DFT results

Crystal  Symmetry  System  Theory  Voigt–Reuss–Hill shear modulus [GPa]  Hill-averaged Young's modulus [GPa]  Elastic stiffness c11 [GPa]  Elastic stiffness c12 [GPa]  Elastic stiffness c44 [GPa]  Poisson's ratio (Voigt–Reuss–Hill average)
CaPb3  Pm-3m  at the lattice parameters of LaPb3  LDA  18.36  48.01  59.81  32.44  22.35  0.307